DFT results

formula	symmetry	case	functional	remark	result
ordered Zr₀.₅Ti₁.₅CS(112̄0)	P3m1	film thickness 8.1 Å	PBEsol	-	near-Fermi-level density of states (DOS, window half-width ≈ 0.2 eV) 0.491 states/eV per atom
La₂MgCa(110)	P4mm	film thickness 13.0 Å	HSE06	-	near-Fermi-level density of states (DOS, window half-width ≈ 0.2 eV) 0.941 states/eV per atom
Pt8Ge	I4/mmm	(001) surface, 5.9 Å film	PBEsol	-	near-Fermi-level density of states (DOS, window half-width ≈ 0.2 eV) 1.257 states/eV per atom
Co₂Ir₃W	-	(110)-oriented slab, around 8 Å in thickness, indices relative to the ordered structure's axes, outermost Co exchanged for Ni	HISS	doubtful: the run may have ended in a false, metastable or unconverged electronic or spin state	near-Fermi-level density of states (DOS, window half-width ≈ 0.2 eV) 0.339 states/eV per atom; spin polarization near the Fermi level 8.92 %; max. atomic spin moment ms 2.283 Bohr magnetons
PtZr₂Ge(010)	P2₁/m	film thickness 7.8 Å	r²SCAN+SOC	-	near-Fermi-level density of states (DOS, window half-width ≈ 0.2 eV) 0.673 states/eV per atom
PdRh₄	-	(001)-oriented slab, ~14 Å thick ({110} of the parent cubic lattice), outermost Rh replaced by Ir	PBEsol	-	near-Fermi-level density of states (DOS, window half-width ≈ 0.2 eV) 1.556 states/eV per atom
Ni₄S(001)	P4̄2₁c	film thickness 5.0 Å	PBEsol	-	near-Fermi-level density of states (DOS, window half-width ≈ 0.2 eV) 1.424 states/eV per atom
GaZnAg₂Ca₄(112̄0)	R3̄m	film thickness 12.8 Å	WC	-	near-Fermi-level density of states (DOS, window half-width ≈ 0.2 eV) 0.696 states/eV per atom
SnSe	I4/mmm	(110) surface, 9.1 Å film	PBEsol	-	near-Fermi-level density of states (DOS, window half-width ≈ 0.2 eV) 0.130 states/eV per atom
Nb₂O₂F₃(001)	C2/c	film thickness 5.4 Å	PBEsol	-	near-Fermi-level density of states (DOS, window half-width ≈ 0.2 eV) 0.361 states/eV per atom
Cu₂PuSi₂(100)	I4/mmm	film thickness 7.9 Å	r2SCAN	not the ground state; doubtful: the cell isn't fully relaxed	near-Fermi-level density of states (DOS, window half-width ≈ 0.2 eV) 0.793 states/eV per atom; spin polarization near the Fermi level 65.19 %; max. atomic spin moment ms 5.170 Bohr magnetons
Rh₂LaSbAs(100)	P4/nmm	film thickness 4.4 Å	vdW-DF-C09	-	near-Fermi-level density of states (DOS, window half-width ≈ 0.2 eV) 0.554 states/eV per atom
NiPSe3	C2/m	sheet, 1 layer	GAM	not the ground state	near-Fermi-level density of states (DOS, window half-width ≈ 0.2 eV) 0.455 states/eV per atom; spin polarization near the Fermi level -2.43 %; max. atomic spin moment ms 1.060 Bohr magnetons
In₄Sr₃Ge₂	C2/m	-	SG4	-	near-Fermi-level density of states (DOS, window half-width ≈ 0.2 eV) 0.270 states/eV per atom
TiRhPtZn	I-4m2	(100) surface, 4.0 Å film	PBEsol	-	near-Fermi-level density of states (DOS, window half-width ≈ 0.2 eV) 0.698 states/eV per atom
Ag4Zn5	-	(100) film, about 8 Å thick ({110} on the underlying cubic axes), with Au for the outermost Ag	optPBE-vdW	-	near-Fermi-level density of states (DOS, window half-width ≈ 0.2 eV) 0.350 states/eV per atom
Cu₃Si	Pm3̄m	-	PBEsol	-	near-Fermi-level density of states (DOS, window half-width ≈ 0.2 eV) 0.284 states/eV per atom; Fermi-surface average of vF 9.893 10⁵ m/s
CaPdGa2Ge	I4mm	(100) surface, 6.2 Å film	HSE06	-	near-Fermi-level density of states (DOS, window half-width ≈ 0.2 eV) 0.375 states/eV per atom
CoMn	Pmma	-	LDA	-	near-Fermi-level density of states (DOS, window half-width ≈ 0.2 eV) 0.975 states/eV per atom; Fermi-surface average of vF 2.808 10⁵ m/s
WSc(110)	P4/nmm	film thickness 9.1 Å	r²SCAN+SOC	-	near-Fermi-level density of states (DOS, window half-width ≈ 0.2 eV) 1.017 states/eV per atom
Ir₅Cr	-	(101̄0)-oriented slab, thickness ≈ 12 Å, indexed as {11-20} in the underlying hexagonal cell, Rh substituted for the outermost Ir	HSE12s	-	near-Fermi-level density of states (DOS, window half-width ≈ 0.2 eV) 0.596 states/eV per atom
Mg2PtAg3O6	C2/m	(010) surface, 13.8 Å film	LDA	-	near-Fermi-level density of states (DOS, window half-width ≈ 0.2 eV) 0.594 states/eV per atom
KAu3Sn3	Pmmn	(001) surface, 9.3 Å film	optB86b-vdW	-	near-Fermi-level density of states (DOS, window half-width ≈ 0.2 eV) 0.431 states/eV per atom
InPtU(101̄0)	P6̄2m	film thickness 18.9 Å	LDA	-	near-Fermi-level density of states (DOS, window half-width ≈ 0.2 eV) 2.518 states/eV per atom; spin polarization near the Fermi level 75.06 %; max. atomic spin moment ms 2.180 Bohr magnetons
AuNbHf	P4/nmm	-	PBEsol	-	near-Fermi-level density of states (DOS, window half-width ≈ 0.2 eV) 0.776 states/eV per atom; isotropic shear modulus μ (Hill approximation) 60.95 GPa; E_VRH 163.0 GPa; C11 230.2 GPa; C12 127.7 GPa; C13 133.7 GPa
InAg₂Au	P3̄m1	-	r2SCAN	-	near-Fermi-level density of states (DOS, window half-width ≈ 0.2 eV) 0.283 states/eV per atom; Fermi-surface average of vF 10.99 10⁵ m/s
ordered CrTa₀.₅Nb₀.₅C₂(112̄0)	R3̄m	film thickness 6.1 Å	r2SCAN	-	near-Fermi-level density of states (DOS, window half-width ≈ 0.2 eV) 0.408 states/eV per atom; spin polarization near the Fermi level 61.35 %; max. atomic spin moment ms 2.607 Bohr magnetons
Ga₃ZnCo₄(110)	P4/mmm	film thickness 10.0 Å	LDA	-	near-Fermi-level density of states (DOS, window half-width ≈ 0.2 eV) 0.918 states/eV per atom
MoCS(010)	Cmc2₁	film thickness 20.2 Å	r²SCAN-L	-	near-Fermi-level density of states (DOS, window half-width ≈ 0.2 eV) 0.424 states/eV per atom
La3RhAl3Ge2	P-62m	(10-10) surface, 12.5 Å film	r2SCAN	-	near-Fermi-level density of states (DOS, window half-width ≈ 0.2 eV) 0.486 states/eV per atom
AuGeTe₄	-	(100)-oriented slab, around 10 Å in thickness, indices relative to the ordered structure's axes, outermost Te exchanged for Se	optB88-vdW	doubtful	near-Fermi-level density of states (DOS, window half-width ≈ 0.2 eV) 0.454 states/eV per atom
Ga₂ZnPdLa(100)	I4̄m2	film thickness 8.7 Å	r²SCAN+SOC	-	near-Fermi-level density of states (DOS, window half-width ≈ 0.2 eV) 0.503 states/eV per atom